First-principles data

Crystal, Space group, Case, Functional, Remark, Result
niobium indium carbide MAX phase, #194, "neutral missing Nb atom, 32-atom host supercell, chemical potentials taken from the elemental phases", r²SCAN, doubtful: it includes the strain energy of another functional's geometry, E_f 3.18 eV
rhombohedral ordered Mg₀.₅Hg₀.₅Se, #160, "(112̄0) surface plane, slab thickness = 8.6 Å", r²SCAN, -, computed E_gap 1.75 eV
wurtzite CdTe, P63mc, "(10-10) surface, 4.0 Å film", GGA-PBE, -, average nearest-neighbor distance ⟨dNN⟩ 2.796 Å; slab thickness d between the centres of the outermost atoms 2.079 Å; minimum atomic pair distance r_min 2.796 Å
tetragonal Cd₅S₂Se₂Te, #119, "(1 0 0) surface plane, slab thickness = 4.3 Å", GGA-PBEsol, -, average nearest-neighbor distance ⟨dNN⟩ 2.519 Å; slab thickness d between the centres of the outermost atoms 4.412 Å; minimum atomic pair distance r_min 2.439 Å
cubic ordered Mg₀.₇₅Zn₀.₂₅O, #221, "Ag replacing Zn, 1 of 4 replaced", HSE, -, computed width of the largest electronic gap close to EF 2.934 eV; computed HOMO-LUMO energy gap ΔEHL 0.000 eV
tetragonal BaSrHf₂O₆, #123, -, GGA-PBE, -, effective mass of electrons 0.49 m0
trigonal TiSiC₂, #156, "(112̄0) surface plane, slab thickness = 4.9 Å", HSEsol, -, CBM depth below vacuum 3.48 eV
rhombohedral gallium monosulfide (GaS), #166, "two-dimensional crystal, 1L nanosheet", DFT-LDA, doubtful: it includes the strain energy of another functional's geometry, formation energy per atom -0.72 eV atom⁻¹
orthorhombic SnPbGeSiO₈, #47, -, LAK, doubtful: it includes the strain energy of another functional's geometry, formation energy per atom -1.70 eV atom⁻¹
rhombohedral InSbSeTe₂, #160, "two-dimensional crystal, 2-layer slab", vdW-DF-C09, doubtful, CBM depth below vacuum 4.23 eV
tetragonal Sr₂HfRuO₆, #87, -, SevenNet-0 (machine-learned potential), -, formation energy per atom -2.60 eV atom⁻¹
rhombohedral ordered PbTe₀.₅S₀.₅, #166, -, GGA-PBE, doubtful: it includes the strain energy of another functional's geometry, formation energy per atom -0.45 eV atom⁻¹
Cd3Hg3Se5Te, P3m1, -, r²SCAN, -, formation energy per atom -0.47 eV atom⁻¹
NaH6TeO6F, R3, "neutral H vacancy (site 1 of 2), 30-atom cell, from the pure elements", GGA-PBE, -, E_f 3.13 eV
AgSnSe2, R-3m, "neutral Sn vacancy, 28-atom cell, from the pure elements", GGA-PBE, -, E_f 1.48 eV
monoclinic HfZrTi₂O₈, #8, -, HSE, -, computed E_gap 4.26 eV